compound	theory	result
tetragonal WSi2(001) on an orthorhombic Ca2Si(001) substrate	r²SCAN+rVV10	shortest distance across 2.36 Å; interface dipole 1.90 eV
fcc Cu(111) on a C-type Lu2Si2O7(110) substrate	r²SCAN+rVV10	shortest distance across 2.10 Å; interface dipole 0.95 eV
C2/c Cu6Sn5(100) on F-43m ZnSe(110)	r²SCAN+rVV10	shortest distance across 2.41 Å; interface dipole -0.21 eV
CaF2-type NiSi2(110) on a pyrochlore-type La2Zr2O7(110) substrate	r²SCAN+rVV10	shortest distance across 1.68 Å; interface dipole 1.84 eV
cubic VN(100) on a cubic SnF3(100) substrate	r²SCAN+rVV10	shortest distance across 2.10 Å; interface dipole -0.78 eV
tetragonal ScPO4(100) on a cubic Si(111) substrate	r²SCAN+rVV10	shortest distance across 1.83 Å
Immm Na2PtO2(001) on Pn-3m Ag2O(100)	r²SCAN+rVV10	shortest distance across 2.21 Å; interface dipole -1.42 eV
body-centered cubic W(110) on a hexagonal AlN(11-20) substrate	r²SCAN+rVV10	shortest distance across 2.12 Å; interface dipole 1.21 eV
Pm-3m LaPd3(100) on Pnma BiCuS2(001)	r²SCAN+rVV10	shortest distance across 2.33 Å; interface dipole -1.77 eV
fcc Ni(110) on a SiC(110) (F-43m) substrate	r²SCAN+rVV10	shortest distance across 1.95 Å; interface dipole -0.97 eV
B2 PrHg(100) on an orthorhombic GeS(001) substrate	r²SCAN+rVV10	shortest distance across 2.79 Å; interface dipole -1.07 eV
orthorhombic RuB2(110) on a rhombohedral RbHoO2(10-11) substrate	r²SCAN+rVV10	shortest distance across 3.09 Å; interface dipole 2.81 eV
tetragonal Mo3B2(110) on a cubic Rb2S(110) substrate	r²SCAN+rVV10	shortest distance across 2.47 Å; interface dipole 3.49 eV
P-6m2 WC(10-10) on P-43m Cu3TaTe4(110)	r²SCAN+rVV10	shortest distance across 2.02 Å; interface dipole 1.17 eV
body-centered cubic Ta(110) on a sulvanite-type Cu3VSe4(110) substrate	r²SCAN+rVV10	shortest distance across 2.53 Å; interface dipole 1.34 eV
hexagonal WC(10-10) on a zinc-blende AgI(100) substrate	r²SCAN+rVV10	shortest distance across 2.17 Å; interface dipole -0.23 eV
tetragonal MoSi2(101) on an orthorhombic ZnAs(001) substrate	r²SCAN+rVV10	shortest distance across 2.41 Å; interface dipole 0.56 eV
trigonal Ta2C(01-11) on a rhombohedral AgScO2(0001) substrate	r²SCAN+rVV10	shortest distance across 2.71 Å; interface dipole 0.67 eV
rhombohedral Pt3Te4(0001) on a monoclinic HfS3(001) substrate	r²SCAN+rVV10	shortest distance across 3.66 Å; interface dipole -0.02 eV
hexagonal Zr5Al3C(10-10) on a rhombohedral AgScO2(0001) substrate	r²SCAN+rVV10	shortest distance across 1.80 Å; interface dipole 2.61 eV
face-centered cubic Al(111) on a cubic Cs2SnCl6(111) substrate	r²SCAN+rVV10	shortest distance across 2.26 Å; interface dipole 0.04 eV
orthorhombic PtGe(101) on a cubic LaAlO3(110) substrate	r²SCAN+rVV10	shortest distance across 1.86 Å; interface dipole 1.14 eV
B2 YbIn(100) on a tetragonal SmSF(001) substrate	r²SCAN+rVV10	shortest distance across 2.88 Å; interface dipole -1.69 eV
tetragonal MgSiAs2(101) on an orthorhombic Sr2In2O5(100) substrate	r²SCAN+rVV10	shortest distance across 1.89 Å